At the PBEsol ΔSCF on r²SCAN+rVV10 geometries level, a surface Ru atom (bonded to 9 Ru, and to Sn of the adsorbate; level with the adsorbate-free surface's top heavy atom; one of 2 alike) beside intact adsorbed Sn(NMe2)4 on adsorbate-free Ru (0001) facet (adsorption density 0.99 nm⁻²) (remark: its lab check passed, but had no case like this; partly dissociated, with a bond stretched by over 18%; at best metastable, as a reacted form is lower) shows a binding energy of the Ru 3d5/2 photoemission line (zero at the Fermi level, calibrated using one measured line) of 279.58 eV and a ΔBE(Ru 3d5/2) vs. the substrate peak of -0.42 eV.